DFT results

Compound; Symmetry; Theory; Energy of formation [eV per atom]; experiment
orthorhombic antiperovskite Sr3SiO; -; r2SCAN+rVV10; -1.53; -
vanadium monoxide; Pm-3m; r²SCAN; -2.20; VO (Fm-3m): formation enthalpy -432 kJ/mol (298 K)
KLiO; Pnma; HSE; -1.43; -
CsIr2B2; Fddd; r2SCAN+rVV10; 0.02; -